With PBEsol, we obtain for the (101) surface of Cu2ZnCl4 (I-42m) (9.5 Å film) a surface energy σ of 0.10 J/m^2.
Calculations on rhombohedral Rh4VMg3(10-10) (No. 166) (5.0 Å thick film) with HSE06 (remark: doubtful: it includes the strain energy of another functional's geometry) yield a surface energy σ of 1.98 J/m^2.
Calculations on orthorhombic AgAu4Pt(010) (No. 36) (14.8 Å thick film) with HSE06 (remark: doubtful: it includes the strain energy of another functional's geometry) yield a surface energy σ of 0.97 J/m^2.
Calculations on tetragonal Nb3Ti4(101) (No. 139) (9.7 Å thick film) with HSEsol (remark: doubtful: it includes the strain energy of another functional's geometry) yield a surface energy σ of 2.14 J/m^2.
Calculations on tetragonal ZnRh3W2(110) (No. 123) (7.8 Å thick film) with r2SCAN yield a surface energy σ of 2.83 J/m^2.
With LDA, we obtain for tetragonal NiLaSiN(100) (No. 129) (7.6 Å thick film) (remark: doubtful: it includes the strain energy of another functional's geometry) a surface energy σ of 1.79 J/m^2.
With HSE06, we obtain for tetragonal MoW3(100) (No. 139) (6.7 Å thick film) (remark: doubtful: it includes the strain energy of another functional's geometry) a surface energy σ of 3.75 J/m^2.
Calculations on trigonal RuNb2(10-10) (No. 164) (15.6 Å thick film) with PBEsol yield a surface energy σ of 2.83 J/m^2.
With PBEsol, we obtain for hexagonal Ru3V(10-10) (No. 194) (9.3 Å thick film) a surface energy σ of 2.72 J/m^2.
With WC, we obtain for monoclinic TiNiLa2O6(010) (No. 14) (11.1 Å thick film) (remark: doubtful: it includes the strain energy of another functional's geometry) a surface energy σ of 1.32 J/m^2.
Calculations on the (110) surface of MnPt2Al (P4/mmm) (12.1 Å film) with PET-OMat-S (machine-learned potential) (remark: not the ground state) yield a surface energy σ of 1.53 J/m^2.
With PET-OMAD-S (machine-learned potential), we obtain for tetragonal Al2Zn2Sr(100) (No. 139) (8.4 Å thick film) a surface energy σ of 0.96 J/m^2.
With PBEsol, we obtain for tetragonal Cu3Pd(100) (No. 139) (5.5 Å thick film) a surface energy σ of 1.85 J/m^2.
Calculations on tetragonal NaRbO(100) (No. 129) (6.1 Å thick film) with PET-MAD-S 1.6 (machine-learned potential) yield a surface energy σ of 0.49 J/m^2.
With HSE06, we obtain for trigonal Fe4MoTa(10-10) (No. 164) (4.0 Å thick film) (remark: doubtful: it includes the strain energy of another functional's geometry) a surface energy σ of 2.48 J/m^2.
With PET-MAD-S 1.6 (machine-learned potential), we obtain for the (010) surface of InAlBSb3 (Imm2) (6.2 Å film) a surface energy σ of 0.60 J/m^2.
With MACE-MPA-0 (machine-learned potential), we obtain for rhombohedral Cd3MgS2Se2(11-20) (No. 160) (8.4 Å thick film) a surface energy σ of 0.30 J/m^2.
Calculations on the (101) surface of Ta5Fe (P4/mmm) (9.1 Å film) with r2SCAN yield a surface energy σ of 2.87 J/m^2.
With PBEsol, we obtain for tetragonal RhSrGe3(100) (No. 107) (8.8 Å thick film) a surface energy σ of 1.00 J/m^2.
With AM05, we obtain for cubic InZnBa2(110) (No. 225) (14.5 Å thick film) (remark: doubtful: it includes the strain energy of another functional's geometry) a surface energy σ of 0.61 J/m^2.
Calculations on tetragonal NbTaSc2Ge2(001) (No. 115) (7.4 Å thick film) with r²SCAN+SOC (remark: doubtful: it includes the strain energy of another functional's geometry) yield a surface energy σ of 1.13 J/m^2.
With HISS+SOC, we obtain for monoclinic Cd2MgSe3(110) (No. 12) (11.2 Å thick film) (remark: doubtful: it includes the strain energy of another functional's geometry) a surface energy σ of 0.43 J/m^2.
Calculations on orthorhombic ZnCd2Se3(010) (No. 44) (18.9 Å thick film) with LDA (remark: doubtful: it includes the strain energy of another functional's geometry) yield a surface energy σ of 0.44 J/m^2.
With PET-MAD-S 1.6 (machine-learned potential), we obtain for tetragonal PdYBC(100) (No. 129) (11.1 Å thick film) a surface energy σ of 1.82 J/m^2.
With SevenNet-l3i5 (machine-learned potential), we obtain for the (11-20) surface of Rb2LiAlF6 (P-3m1) (11.7 Å film) a surface energy σ of 0.28 J/m^2.
With r2SCAN, we obtain for hexagonal Pd3Ta(0001) (No. 194) (11.5 Å thick film) a surface energy σ of 1.82 J/m^2.
With r²SCAN+rVV10+SOC, we obtain for rhombohedral Pt3IrSb8(0001) (No. 148) (3.7 Å thick film) (remark: doubtful: it includes the strain energy of another functional's geometry) a surface energy σ of 0.90 J/m^2.
With r²SCAN+SOC, we obtain for chalcopyrite SnCdSb2(110) (18.4 Å thick film) (remark: doubtful: it includes the strain energy of another functional's geometry) a surface energy σ of 0.46 J/m^2.
Calculations on the (100) surface of MnAlSi (P4/nmm) (9.5 Å film) with r2SCAN (remark: doubtful: it includes the strain energy of another functional's geometry) yield a surface energy σ of 1.73 J/m^2.
Calculations on tetragonal TaZr4N4(001) (No. 87) (4.6 Å thick film) with HISS (remark: doubtful: it includes the strain energy of another functional's geometry) yield a surface energy σ of 1.80 J/m^2.
Calculations on trigonal MgCa2O3(11-20) (No. 164) (6.5 Å thick film) with LDA (remark: doubtful: it includes the strain energy of another functional's geometry) yield a surface energy σ of 1.82 J/m^2.
With r²SCAN+rVV10, we obtain for the (010) surface of W3Mo2Ni (Amm2) (9.7 Å film) a surface energy σ of 3.65 J/m^2.